Calculated properties

formula; space group; method; remark; result; measured
CdSnBi2; P4/mmm; DFT (PBEsol); -; heat of formation 0.08 eV per atom; -
A-type Y2O3; P-3m1; r2SCAN meta-GGA; -; effective mass of electrons 0.79 m0; -
K2MnF5; P4/mmm; HSE06 hybrid DFT; not the ground state; largest local magnetic moment (spin contribution) 3.764 Bohr magnetons; -
Ni2Cu3Pt3Al2; Pm; EAM (force field); doubtful: it relaxed to a cell whose proportions differ from the given one's by over 8%; average volume per atom 12.9 Å³/atom; -
AlB2; P6/mmm; r2SCAN meta-GGA; -; "lattice parameter a 2.994 Å; lattice constant c 3.267 Å; density 3.181 g/cm^3; average nearest-neighbor distance ⟨d_NN⟩ 1.945 Å; minimum distance from B to its nearest neighbors 1.729 Å; first-shell B bond distance (max.) 1.729 Å"; a = 3, c = 3.24 Å (hexagonal), density 3.19 g/cm³ (hexagonal, X-ray)
Ca2PbO3; P-3m1; SevenNet-0+D3(BJ) (machine-learned potential); -; "elastic constant C44 51.48 GPa; Poisson's ratio from the Hill-averaged bulk and shear moduli 0.263; isotropic aggregate V_P 5.126 km s⁻¹; polycrystalline transverse sound velocity 2.907 km s⁻¹; elastic Debye temperature θ_D 390.3 K"; -
SrCd2F6; C2/m; DFT (PBEsol); -; effective mass of electrons 0.57 m0; -
BaSrLi2S2F2; P4mm; vdW-DF2; without LO-TO splitting; ω_max(Γ) 429 cm⁻¹; -